compound  symmetry  method  result
HfTa₈Al  C2/m  r2SCAN meta-GGA  density 15.11 g/cm³; energy above competing phases 94 meV/atom; cohesive energy 7.38 eV/atom; states at Fermi level 1.19 per eV per atom
ordered ScHf₀.₅Ti₀.₅Ir₂  Pmm2  r2SCAN meta-GGA  density 13.25 g/cm³; energy above competing phases 199 meV/atom; cohesive energy 6.82 eV/atom; states at Fermi level 0.72 per eV per atom
ordered Hf₀.₅Zr₀.₅CoSi₄Sb₂  I422  r2SCAN meta-GGA  density 5.98 g/cm³; energy above competing phases 525 meV/atom; cohesive energy 4.17 eV/atom; states at Fermi level 0.37 per eV per atom
Sc₅Hf₄N₆  R3̄m  r2SCAN meta-GGA  density 8.31 g/cm³; energy above competing phases 31 meV/atom; cohesive energy 6.68 eV/atom; states at Fermi level 0.15 per eV per atom
Pb₃CdRu₄O₁₄  R3̄m  r2SCAN+U  density 8.45 g/cm³; energy above competing phases -6 meV/atom; states at Fermi level 0.04 per eV per atom
Hf₃CO  R3m  r2SCAN meta-GGA  density 13.09 g/cm³; energy above competing phases 63 meV/atom; cohesive energy 7.46 eV/atom; states at Fermi level 0.26 per eV per atom
Pb4Ru4O13  F-43m  r2SCAN meta-GGA  density 8.78 g/cm³; energy above competing phases -40 meV/atom; cohesive energy 4.76 eV/atom; states at Fermi level 0.27 per eV per atom
LiGe2(AsO4)3  R-3c  r2SCAN+rVV10  density 4.23 g/cm³; energy above competing phases 44 meV/atom; cohesive energy 4.53 eV/atom
Y₅Ni₂Br₂  I4/mcm  r2SCAN meta-GGA  density 4.94 g/cm³; energy above competing phases 192 meV/atom; cohesive energy 4.27 eV/atom; states at Fermi level 0.79 per eV per atom
Ag₈CdAl₆TcF₃₂  P1̄  r2SCAN meta-GGA  density 5.15 g/cm³; energy above competing phases 49 meV/atom; cohesive energy 4.37 eV/atom
La2InO2  I4/mmm  r2SCAN+rVV10  density 6.03 g/cm³; energy above competing phases 36 meV/atom; cohesive energy 6.04 eV/atom
Zn3Al3O8  R-3m  r2SCAN meta-GGA  density 4.95 g/cm³; energy above competing phases 64 meV/atom; cohesive energy 5.17 eV/atom; states at Fermi level 0.14 per eV per atom